Compound; Case; Method; Remark; Result
ZrCl4 on clean AlN(10-10); coverage 1.08 per nm², intact; ωB97M-V//r²SCAN+rVV10; not checked against measurements; adsorption energy (negative if bound) -5.47 eV
amorphous In-Ga-Zn oxide (In:Ga:Zn = 4:2:3); "Ga atom (bonded to 4 O; 3.75 Å from the defect) at an O vacancy holding one H (charge -1; as H on metal; the missing O was bonded to 2 In and 2 Zn; nearest metals In at 2.1 Å, Zn at 2.2 Å, Zn at 2.3 Å, In at 2.4 Å and In at 2.8 Å)"; r²SCAN; "not checked against measurements; a learned potential made the glass; it may ionize in a larger cell; metals trap two of the electrons, and in HSE06 such forms are almost never as stable as charge +1; without the cell's charged background, about 0.2 eV higher per unit of positive charge; with the core hole its sign may differ"; "initial-state Ga 1s binding-energy shift (relative to its element's mean in the defect-free film) -0.16 eV; initial-state Ga 1s binding-energy shift (relative to the same atom without the defect) -0.06 eV"